Calculated properties

With HSE06 hybrid DFT, we obtain for Ti4Ga2Sn5Ge (Cm, monoclinic) a theoretical band gap of 0.00 eV.
With r2SCAN+D3(BJ)-ATM, we obtain for C6H9N3S2 (P2_1, monoclinic) ((001) in-plane biaxial strain of +2.4%) an atomic volume of 12.3 Å³/atom.